Crystal, Symmetry, Functional, Calculated smallest direct gap [eV]
tungsten trisulfide (WS3), "P4/ncc, no. 130", LDA, 0.761